Simulation summary

Formula, Space group, Case, Theory, Remark, Result, measured
Na3AlAs2(010) surface, Ibam, -, r²SCAN, -, CH4 adsorption energy ΔE_ads in the molecular state from r2SCAN -0.11 eV, -
CaZrTi2O7, P-1, -, r²SCAN, -, enthalpy of formation -3.51 eV/atom, "CaZrTi2O7 (zirconolite, C2/c): formation enthalpy -3713.8 kJ/mol (298.15 K, oxide melt solution calorimetry)"
Fe8TaO4(PO4)7, P1, -, r²SCAN+U, -, V/N 17.0 A^3/atom, -
La2GaTe, Cmcm, -, r²SCAN, -, shear modulus 30 GPa; E-modulus 76 GPa, -
CaRu2B2O, I4/mmm, -, r²SCAN, -, magnetization M 0.00 μB per atom, -
PdAu, R-3m, -, r²SCAN+rVV10, -, bulk modulus 183 GPa, -
Sc5Ni4Si6, Immm, -, r²SCAN, -, bulk modulus 133 GPa, -
W7Mo24Pt(211) surface, Fm-3m, -, r²SCAN, -, specific surface energy 3.21 J/m2, -
MnAl3, P-1, no spin, r²SCAN, -, ρ_calc 3.91 g/cm³; cohesive energy (E_coh) 3.56 eV/atom; Fermi-level density of states 0.48 per eV per atom, MnAl3 (phase not stated): density 3.896 g/cm³ (X-ray)
Sc4Ir3Zn(314) surface, I4/mmm, -, r²SCAN, -, E_vac − EF 3.59 eV, -
tetragonal Sr8Fe8O23, -, -, r²SCAN+U, -, ρ_calc 5.47 g/cm³; energy relative to competing phases 2 meV atom⁻¹; Fermi-level density of states 0.07 per eV per atom, -
Hf2Au, I4/mmm, -, r²SCAN, -, elongation of the Wulff shape 1; equilibrium crystal shape (ECS) flatness 1.23; area fraction of the dominant facet family in the Wulff shape 47 %; area-averaged γ of the equilibrium crystal shape (ECS) 1.874 J/m2; nanoparticle formation energy (size 5 nm) -0.161 eV/atom; equilibrium crystal shape (ECS) sphericity Ψ 0.95, -
Hg3InI4(111) surface, Cmcm, -, r²SCAN+rVV10, -, specific surface energy 0.20 J/m2, -
PdSnSe2, C2/m, -, r²SCAN+rVV10, -, shear modulus 17 GPa; E-modulus 45 GPa, -
CuCdGaS3, Cm, sulfur-site nitrogen (N(S)), "the study of a defect (r²SCAN, along one configuration coordinate)", -, FWHM of the defect emission band at 300 K 0.16 eV, -
Sr3Rh4Sn4, I-43m, -, r²SCAN, -, bulk modulus 86 GPa, -
SnSiO3, P2/c, -, r²SCAN+rVV10, with most of the surface rearranged, equilibrium crystal shape (ECS) flatness 1.09; area fraction of the dominant facet family in the Wulff shape 27 %, -
Ba8LaRh7F40, P-1, (010) surface, r²SCAN, -, specific surface energy 0.44 J/m2, -
CaMgZn, Amm2, -, r²SCAN, -, shear modulus 23 GPa; E-modulus 58 GPa, -
Bi2SnTe4, R-3m, -, "the RPA on parting layers (on PBEsol's orbitals, with r²SCAN+rVV10's spacing and relaxation)", -, E_exf (RPA) 16.9 meV/Å^2, -
BiAlO3(101) surface, Pcca, -, r²SCAN+rVV10, -, specific surface energy 0.82 J/m2, -
Y2CdIn(111) surface, Fm-3m, -, r²SCAN, -, specific surface energy 1.12 J/m2, -
La2Pd4Zn5, Fmmm, -, RPBE, −0.34 eV and −0.22 eV on other faces, RPBE-calculated hydrogen adsorption energy ΔE_H* -0.50 eV, -
CsGaP, P21/c, -, HSE, -, calculated minimum direct band gap 1.63 eV, -
Ba2Rh3(010) surface, Cmce, -, RPBE, -, RPBE-calculated hydrogen adsorption energy ΔE_H* -0.536 eV, -
ZrNiGe, Pnma, -, r²SCAN, -, V/N 15.5 A^3/atom, -
Fe5Co(041) surface, Cmmm, -, r²SCAN, -, specific surface energy 2.78 J/m2, -
GaGeSe, R-3m, -, HSE, -, calculated minimum direct band gap 1.02 eV, -
Ca3In2O6, Pbam, -, r²SCAN, -, ρ_calc 5.06 g/cm³; energy relative to competing phases 55 meV atom⁻¹; cohesive energy (E_coh) 5.11 eV/atom, -
MgAl2GeN4, I-42m, -, a fit to the RPA's screening (on r²SCAN's bands), -, screening parameter 1.39 Å⁻¹, -
Y2B3C2, Cmmm, -, r²SCAN, -, magnetization M 0.00 μB per atom, -
BaMg(SeO3)2, P21/c, (011) surface, r²SCAN+rVV10, -, specific surface energy 0.63 J/m2, -